Calculated properties

| Formula | Space group | Case | Theory | net magnetic moment μ [Bohr magnetons per atom] |
|---|---|---|---|---|
| cubic PuTe (plutonium monotelluride) | Fm-3m | (1 1 0) facet, slab thickness = 8.7 Å | PBEsol+SOC | 2.73 |
| orthorhombic Co5NiGa6 intermetallic | Cmmm | (0 1 0) facet, slab thickness = 6.0 Å | DFT (PBEsol) | 0.00 |